{"formula": "AgInSeTe(110) surface", "sg": "I212121, No. 24", "xc": "r2SCAN+rVV10", "semilocal electron affinity χ = E_vac − EC [eV]": 4.86, "semilocal ionisation potential IP = E_vac − EV [eV]": 5.40}